Calculated properties

G0W0@ωB97X-D3(BJ)//ωB97X-D3(BJ) run on gaseous Ru(EtCp)Et(CO), name: carbonyl(ethyl)(ethylcyclopentadienyl)ruthenium (remark: not checked against measurements) finished: ionization energy of occupied level 25, counted from the highest, degenerate levels grouped = 27.1 eV, ionization energy of occupied level 26, counted from the highest, degenerate levels grouped = 33.3 eV
G0W0@ωB97X-D3(BJ)//ωB97X-D3(BJ) run on gaseous Rh(EtCp)(cod), name: (1,5-cyclooctadiene)(ethylcyclopentadienyl)rhodium (remark: not checked against measurements) finished: ionization energy of occupied level 25, counted from the highest, degenerate levels grouped = 20.3 eV, ionization energy of occupied level 26, counted from the highest, degenerate levels grouped = 21.0 eV, ionization energy of occupied level 27, counted from the highest, degenerate levels grouped = 21.9 eV, ionization energy of occupied level 28, counted from the highest, degenerate levels grouped = 22.2 eV, ionization energy of occupied level 29, counted from the highest, degenerate levels grouped = 23.9 eV, ionization energy of occupied level 30, counted from the highest, degenerate levels grouped = 24.5 eV